Within r2SCAN, Sr3La4O9 (strontium lanthanum oxide) (space group R3) is found to have a VB1–VB2 splitting of 0.12 eV. Within r2SCAN+rVV10, ZnN2H6Se4 (space group P21) is found to have an elastic stiffness constant C46 of 1.9 GPa.